DFT results

Q: What does DFT (PBEsol) give for Sn diffusion along the coincidence interface of Rh(111) with Ti-terminated TiN(111) (matched at 16:13 surface cells, rotated by 13.9°, TiN strained by -0.4% and -0.4%) (remark: the same calculation in r2SCAN missed its lab check; an idealized interface; metastable, as the host can rebuild around the defect)?
A: The energy of substitutional Sn paired with an Rh-site vacancy, relative to the lowest-energy Sn state there is 1.25 eV.